Computed values

With PBE, we obtain for Hf2Nb2TiC5 [R3m] a density of states within about 0.2 eV of the Fermi energy of 0.295 states/eV per atom.